DFT results

Task: estimate the r²SCAN result for thorium dinitride (Pa-3, #205).
Answer: E_f -1.1 eV atom⁻¹

Task: estimate the r²SCAN result for Ca3Mg2Al4Si4P2 (C2/m, #12).
Answer: E_f -0.6 eV atom⁻¹